First-principles data

* Ba3Sn2 (space group P43212), -1.5% uniaxial strain along [001], other dimensions held: PBE+D3(BJ) reciprocal of the direction-averaged inverse hole effective mass 0.773 m_e
* Mn$_3$CuAu$_2$Sn$_2$ (space group Amm2), +1% axial strain in the [100] direction: PBE first-shell Au bond distance (max.) 3.071 Å, strain averaged over the two transverse directions -0.272 %